Simulation summary

| Compound | System | Functional | Remark | Longitudinal surface stress along the 6.73 Å edge of the surface cell (negative if compressive) [N/m] | Surface stress τ transverse to the 6.73 Å unit-cell edge (τ > 0 tensile) [N/m] | Absolute shear surface stress along the 6.73 Å lattice vector [N/m] |
|---|---|---|---|---|---|---|
| unsupported (-111) nanosheet comprising 5 cationic layers of m-Hf0.5Zr0.5O2 (P21/c) | alternating Hf and Zr planes, 1 O adsorbed as peroxide on each surface per 44 Å² cell | r2SCAN+rVV10 | not checked against measurements | 2.17 | 0.56 | 0.94 |